formula  space group  system  functional  remark  result  experiment
YCo4Sn6(001) slab  I-42m  13.9-Å-thick slab  HSE  doubtful: it includes the strain energy of another functional's geometry  surface energy 1.1 J/m²  -
Rb2NaTiF6  Fm-3m  O substituting for F, 1 in 24  HSE  -  net spin moment of the cell 3 μB; largest spin moment on one atom 0.774 μB  -
Mn4FePtNi4(110) slab  P4mm  4.1-Å-thick slab  HSE  -  work function 4.2 eV  -
RhPdBi4  P4/mmm  substitutional Pb on the Bi site, 1/16 substitution  r²SCAN  -  lattice constant a 4.757 Å; lattice constant c 6.776 Å; mean distance from the doped site to its 10 nearest neighbours 3.194 Å; change in volume per atom -0.090 %  -
Ba4BO7  P1  close dopant pair  GGA-PBEsol  -  calculated widest gap near the Fermi level 1.345 eV; calculated gap between filled and empty levels 0.086 eV  -
Sm2O3  P-3m1  (0001) surface, 17.3 Å film  GGA-PBEsol  -  work function 4.7 eV  Sm2O3 (phase not stated): work function 2.8 eV
CuSnAsS4  Imma  -  PBE0  -  calculated widest gap near the Fermi level 1.289 eV; calculated gap between filled and empty levels 1.289 eV  -
FeCoSi  P-62m  -  HSE  -  calculated band gap 0.0 eV  -
TaSn2S4Se2  P-3m1  neutral missing Ta atom, supercell size: 36 atoms  r2SCAN+D3(BJ)  -  density of states within about 0.4 eV of the Fermi level 0.285 states/eV per atom  -
Hf5Zn  P4/mmm  -  r²SCAN  -  formation energy -0.1 eV per atom  -
Bi2O2BrI  -  2D sheet  r2SCAN+D4  doubtful  electron affinity 4.8 eV  -
cesium tetrabromogallate(001) slab  Pnma  10.0-Å-thick slab  PBEsol+SOC  -  electron affinity 3.6 eV  -